## InGa2Al2P5 in Imm2
DFT (PBEsol) results
lowest ω_opt(Γ) (< 0 if imaginary): 62.85 1/cm
relative permittivity εr (electronic contribution, averaged over directions): 9.740
directionally averaged long-wavelength refractive index: 3.121

## FeTi2S4 in C2/m, (001) surface plane, 5.1 Å thick layer
DFT (PBEsol) results
E_surf: 1.64 J/m2